orthorhombic Ga22ZnZrAs24 in No. 44; r2SCAN; mass density: 5.25 g/cm3; formation energy ΔEcp relative to the most competing phases: 35 meV atom⁻¹; cohesive energy of the solid: 3.33 eV per atom
Ca2La3Si3 in P63/mcm; PBEsol; mass density: 4.36 g/cm3; formation energy ΔEcp relative to the most competing phases: 76 meV atom⁻¹; electronic DOS g(EF): 0.44 per eV per atom
monoclinic AlCsSi3P4 in No. 11; vdW-DF-cx; mass density: 2.66 g/cm3; formation energy ΔEcp relative to the most competing phases: 31 meV atom⁻¹
hexagonal ThAg2F6 in No. 189; r2SCAN+rVV10; mass density: 7.41 g/cm3; formation energy ΔEcp relative to the most competing phases: 4 meV atom⁻¹; cohesive energy of the solid: 4.99 eV per atom
cubic GeS in No. 198; r2SCAN; mass density: 3.75 g/cm3; cohesive energy of the solid: 3.64 eV per atom [observed: GeS (Pnma): cohesive energy 715 kJ/mol (heats of formation); GeS (amorphous): density 3.31 g/cm³ (freshly precipitated powder)]
monoclinic Au6CuK in No. 12; r2SCAN; mass density: 13.43 g/cm3; cohesive energy of the solid: 3.28 eV per atom; electronic DOS g(EF): 0.218 per eV per atom
tetragonal Sc2Ba3O6 in No. 139; r2SCAN; mass density: 5.38 g/cm3; formation energy ΔEcp relative to the most competing phases: -11 meV atom⁻¹; cohesive energy of the solid: 6.16 eV per atom
orthorhombic Nb3Ru7O20 in No. 59; r2SCAN; mass density: 6.62 g/cm3; formation energy ΔEcp relative to the most competing phases: 41 meV atom⁻¹; cohesive energy of the solid: 5.72 eV per atom; electronic DOS g(EF): 0.24 per eV per atom
trigonal Nb12LiC9S6 in No. 162; r2SCAN; mass density: 6.10 g/cm3; formation energy ΔEcp relative to the most competing phases: 9 meV atom⁻¹; cohesive energy of the solid: 6.80 eV per atom; electronic DOS g(EF): 0.10 per eV per atom
monoclinic Cu3O4 in No. 14; r2SCAN+U+rVV10; mass density: 6.12 g/cm3; formation energy ΔEcp relative to the most competing phases: 99 meV atom⁻¹
CoMnO4 in Pmm2; r2SCAN+U+rVV10; mass density: 5.04 g/cm3; formation energy ΔEcp relative to the most competing phases: 258 meV atom⁻¹
rhombohedral TiIn2ZnO6 in No. 146; r2SCAN+rVV10; mass density: 6.39 g/cm3; formation energy ΔEcp relative to the most competing phases: 58 meV atom⁻¹; cohesive energy of the solid: 5.15 eV per atom
orthorhombic AuCsTe in No. 51; r2SCAN; mass density: 6.18 g/cm3; formation energy ΔEcp relative to the most competing phases: -53 meV atom⁻¹; cohesive energy of the solid: 2.95 eV per atom
hexagonal Pd2Sc in No. 180; r2SCAN+rVV10; mass density: 8.75 g/cm3; formation energy ΔEcp relative to the most competing phases: 41 meV atom⁻¹; cohesive energy of the solid: 5.23 eV per atom; electronic DOS g(EF): 0.45 per eV per atom
monoclinic Ge4SiS6 in No. 9; r2SCAN+D4; mass density: 3.22 g/cm3; formation energy ΔEcp relative to the most competing phases: 117 meV atom⁻¹
rhombohedral NbKO2 in No. 160; r2SCAN; mass density: 5.36 g/cm3; formation energy ΔEcp relative to the most competing phases: 41 meV atom⁻¹; cohesive energy of the solid: 5.55 eV per atom